Crystal & Space group & System & Method & Result & measured \\
\hline
PdCo$_3$Te$_8$ & C2/m & - & MACE-MPA-0 (machine-learned potential) & cell volume per atom 24.1 Å3/atom & - \\
Ni$_5$Fe$_3$ & P4/mmm & - & r²SCAN & magnetic moment per atom 1.47 Bohr magnetons per atom & - \\
ZnCu$_2$GeS$_4$ & Pmn2$_1$ & at 12 GPa & Hartree-Fock & photon energy at which the absorption coefficient reaches 10 μm⁻¹ 9.894 eV; reflectance at 589 nm 10.81 %; refractive index at 589 nm 1.980; extinction coefficient k at 589 nm 0.000; refractive index at 193 nm 2.139; extinction coefficient k at 193 nm 0.000 & ZnCu2GeS4 (phase not stated) at ambient pressure: refractive index = 2.65 (at 886 nm, at photon energy 1.4 eV) \\
Li$_2$SrO$_2$ & I4$_1$/amd & - & HSE & cell parameter a 5.228 Å; unit-cell parameter c 9.974 Å; ρ$_{calc}$ 3.252 g cm⁻³; avg. NN distance r$_{NN}$ 1.942 Å & - \\